Computed values

| Crystal | Space group | System | Theory | Valence band maximum below the vacuum level [eV] | measured |
|---|---|---|---|---|---|
| rock-salt strontium sulfide | No. 225 | (001) face, 17.9 Å film | PBE+D3(BJ) | 4.54 | - |
| ZrSiN2O | No. 9 | (010) face, 11.5 Å film | PBE | 6.08 | - |
| rutile tin dioxide | No. 136 | (100) face, 12.0 Å film | PBE | 8.00 | SnO2 (P42/mnm): ionisation energy = 8.6 eV |
| SC16 gallium arsenide | - | (110) face, 12.2 Å film | r2SCAN | 4.81 | GaAs (F-43m): ionisation energy = 5.4 eV (single crystal, (110) face, cleaved surface, photoelectric yield spectra) |